When the reaction GeH4(g) → GeH3* + H* (dissociative adsorption) at two bonded surface atoms (bare Ge and bare Ge) on hydrogen-passivated silicon (110) surface outside the reaction site (periodic surface cell, 1.25 nm²) is calculated with HSE06-D3(BJ)//r2SCAN+rVV10 (remark: not checked against measurements), the binding energy before reaction (negative if bound) is -0.45 eV and the E(product) − E(separated reactants) is -1.99 eV.

We ran RPBE//rev-vdW-DF2 on the elementary step CH2* + * → CH* + H* on Rh(111) and found that its Ea from the adsorbed reactant is 0.07 eV.

We ran RPBE ΔSCF on r2SCAN+rVV10 geometries on an O atom (bonded to C, and to W of the surface) of intact adsorbed CO on bare (110)-oriented tungsten surface (surface concentration Γ = 0.88 nm⁻²) (remark: not checked against measurements) and found that its O 1s core-level shift (CLS) from O bound to C in gas-phase CO after conversion to the vacuum scale by adding the adsorbate-free surface's work function is -6.86 eV.

When a Fe substitutional on Al (FeAl) in α-AlF3 (No. 167) is calculated with HSE06 (remark: this method missed its lab check on levels), the PL FWHM (300 K, hole capture, initial charge -1) is 0.85 eV.

We ran PW6B95-D3(BJ)//ωB97X-D3(BJ) on the gas-phase reaction C6H5NH2 + SiH(OSiH3)3 → H2 + Si(OSiH3)3(NHC6H5) (second reactant: a molecular model of a hydride; surface modeled: silica) (remark: not checked against measurements) and found that its ΔH‡ (298 K, singlet path, vs. separated reactants) is 139.7 kJ/mol.

We ran r2SCAN+rVV10 on RuCp2 adsorbed on Si(110), with one H on each top Si atom (coverage 0.80 per nm², intact) and found that its adsorption-induced deformation energy of the surface is 0.00 eV, its energy cost of distorting the adsorbate from its free geometry to its adsorbed geometry is 0.00 eV, its interaction term of the adsorption energy, with adsorbate and surface in their deformed geometries is -0.39 eV and its non-local van der Waals contribution to the adsorption energy is -0.32 eV.

When the gas-phase dissociation Te(vinyl) → Te + C2H3 is calculated with PBE0-D3(BJ)//ωB97X-D3(BJ) (remark: not checked against measurements), the D_0 is 2.70 eV.

We ran PBEsol at r2SCAN's lattice on the Hf-O pair (Hf(In)–O(i)) in ZnGaInO4 (No. 10) (ordered rows of Ga and Zn, defect charge +1, C1 (pseudo-Cs) symmetry) and found that its length of the defect's O-O bond is 1.446 Å.

When an In atom (bonded to 6 O; 3.43 Å from the defect) at an O vacancy (charge +2; the missing O was bonded to 1 In and 2 Ga; nearest metals Ga at 2.0 Å, In at 2.1 Å, Ga at 2.3 Å, Zn at 2.7 Å and In at 3.4 Å) in a-InGaZnO (In:Ga:Zn = 3:1:1) is calculated with HSE06 on r2SCAN geometries (remark: such values missed their lab check, which had only other elements; a learned potential made the glass), the QCC C_Q for In-115 is -219 MHz.

We ran PBEsol on HSE06 geometries on the N-N pair (N(i)–N(i)) in α-GaN (charge +1, spin 1/2, about C1 symmetry, nucleus: Ga with 4 N at 1.91 to 1.95 Å, 2.73 Å from the atom with the most spin) (remark: the isotropic part lacks core polarization) and found that its ⁶⁹Ga isotropic hyperfine coupling is 103 MHz and its ⁶⁹Ga anisotropic hyperfine parameter b (A∥ = a + 2b) is 7.25 MHz.

When cyclo[CH2CH2CH2CH2CH2CH] adsorbed on MoSi2(112), tetragonal polymorph, Si-terminated is calculated with optB88-vdW//rev-vdW-DF2 (remark: the same calculation in rev-vdW-DF2 missed its lab check), the formation energy w.r.t. CH4(g) + H2(g) is 3.06 eV.

When the F-vacancy pair (FO–VO) in m-HfO2 (O sites with 3 Hf ligands, mean bond length 2.08 Å, and 3 Hf ligands, mean bond length 2.08 Å, net spin moment 0 μB when the charge is +3 and 1 μB when it is +2) is calculated with HSE06 + one-dimensional multiphonon theory (remark: the pair isn't bound at some charges; other routes probably dominate; such values missed their lab check badly, and real capture can be far faster), the electron capture cross section by direct multiphonon emission at 300 K for the defect in charge state +3 is 2.7e-16 cm², the electron capture cross section by direct multiphonon emission at 150 K for the defect in charge state +3 is 1.5e-16 cm², the electron capture cross section by direct multiphonon emission at 450 K for the defect in charge state +3 is 5.1e-16 cm², the direct multiphonon rate coefficient for electron capture at T = 300 K into the defect with initial charge q = +3 is 2.6e-09 cm³/s and the local Arrhenius activation energy of the electron-capture cross-section σn at about 300 K, trap charge +3 before capture is 0.04 eV.

We ran PBE0-D3(BJ)/SMD//B3LYP-D4 on the NH3-promoted aqueous hydrolysis of the Si-Si bond of SiH(SiH3)2-SiH3 (Si cluster model) (associative attack at 1 molar etchant, with 3 more water molecules included explicitly) (remark: this method missed its lab check) and found that its ΔGPC relative to isolated reactants (T = 25 °C) is -15.3 kJ/mol.

When the gas-phase ion-pair formation e⁻ + InOF → InF⁺ + O⁻ + e⁻ is calculated with ωB97M-V//ωB97X-D3(BJ) (remark: not checked against measurements), the thermodynamic threshold (T = 0 K) is 10.42 eV.

When a freestanding nanowire (growth direction [0001], diameter 0.48 nm) of MoP (No. 187) (Mo2P2 per period, 4 atoms in total) is calculated with RPBE on rescaled r2SCAN geometries (remark: not checked against measurements; partly reconstructed from the ideal cut), the excess energy with respect to bulk at 0 K is 1.391 eV/atom and the excess energy per unit nominal surface area at 0 K is 1.83 J/m².

We ran r2SCAN-D4//ωB97X-D3(BJ) on gaseous MnH(CO)2 (name: dicarbonylhydridomanganese) (remark: not checked against measurements) and found that its anion vertical detachment energy is 2.14 eV.

When the reaction N-H* + Ru(EtCp)2 → N-Ru(EtCp)* + EtCpH (Ru(EtCp)2 = bis(ethylcyclopentadienyl)ruthenium) at a full inhibitor layer of 2,2,6,6-tetramethyl-3,5-heptanedione (enol) (bound by Hthd + NH2* → C11H19O2* + NH3; 1.7 per nm²), less one molecule per cell, on amorphous Si3N4 with 4.3 NH2 and 4.3 NH per 100 Å² of surface (simulation cell cross-section 1.16 nm²) is calculated with HSE06-D3(BJ)//r2SCAN+rVV10 (remark: not checked against measurements; its edge-sharing tetrahedra may be unusually reactive; one patch of a glass that a learned potential made; the reference layer relaxed to a lower form; the slab has a lower form), the transition-state level, with the zero of energy at the separated reactants is 1.65 eV, the shift of the transition-state energy by the inhibitor, inhibited less uninhibited surface, each at its best site is -0.02 eV, the energy change of reaction from isolated reactants to adsorbed products is 0.96 eV and the ΔE_rxn (separated reactants → separated products) is 2.57 eV.

We ran DD-r2SCAN on Ag on Ge's site in diamond-cubic Ge (Fd-3m) (net spin 0 μB at charge +1 and 1 μB at charge 0) (remark: the spin is unsure; depends on the cell's size; such values missed their lab check) and found that its vertical emission energy for radiative electron capture at charge state +1 is 0.57 eV, its E_opt (vertical), electron photoionization to the conduction band from charge 0 is 0.65 eV, its Eem^vert (h⁺ capture, initial q = 0) is 0.06 eV and its vertical hole photoionization energy of the defect in charge state +1 is 0.13 eV.

When the gas-phase ion-pair formation e⁻ + BMe2(OCH2CF3) → BMe(OCH2CF3)⁺ + CH3⁻ + e⁻ is calculated with ωB97M-V//ωB97X-D3(BJ) (remark: not checked against measurements), the thermodynamic threshold (T = 0 K) is 10.43 eV.

When the gas-phase dissociative electron attachment e⁻ + CH3CHFCH3 → CH3CFCH3⁻ + H (parent molecule: 2-fluoropropane) is calculated with r2SCAN-D4//ωB97X-D3(BJ) (remark: not checked against measurements), the thermodynamic threshold (T = 0 K) is 3.89 eV.

When diffusion of an interstitial Ir atom along the Σ5[001](310) symmetric tilt GB in IrAl (CsCl structure) is calculated with PBEsol (remark: not checked against measurements; a path might leave an antisite behind; may depend on the cell's width), the Em along [1-30] is 4.52 eV, the minimum migration barrier over directions, relative to the bulk value is 1.61 eV and the migration barrier in the easiest direction minus the bulk's, plus the segregation energy is -5.88 eV.

We ran r2SCAN-D4//ωB97X-D3(BJ) on the gas-phase ion-pair formation e⁻ + 4-CF3C6H4NH2 → C6H6N⁺ (SMILES Nc1cc[c]cc1) + CF3⁻ + e⁻ (parent molecule: 4-(trifluoromethyl)aniline) (remark: not checked against measurements) and found that its thermodynamic threshold (T = 0 K) is 10.47 eV.

We ran HSE06 on a Mg substitutional on Si (MgSi) in 4H-SiC (No. 186) (4H polytype, charge +1, spin 3/2, on the quasi-cubic site of Si, about C3v symmetry, nucleus: C with 3 Si at 1.86 Å and 1 Mg at 2.16 Å, with the most spin, mean of 4 alike) and found that its smallest-magnitude principal component of the carbon-13 HFC tensor is -1.13 MHz, its intermediate-magnitude principal value of the ¹³C hyperfine tensor is -1.54 MHz, its largest-magnitude principal value of the ¹³C hyperfine tensor is 42.4 MHz and its core-polarization correction to the ¹³C Fermi-contact hyperfine coupling is -17.6 MHz.

We ran RPBE on rescaled rev-vdW-DF2 geometries on H at a subsurface interstitial site of the Al/Rh-terminated RhAl(110) surface (energetically most favourable site 2.15–4.3 Å into the slab, at 1.3 H atoms per square nanometre) (remark: the same calculation in rev-vdW-DF2 missed its lab check on pure metals) and found that its absorption energy of H relative to ½ H2(g) (negative = exothermic) is 1.20 eV and its energy relative to the adsorbed state H* is 1.51 eV.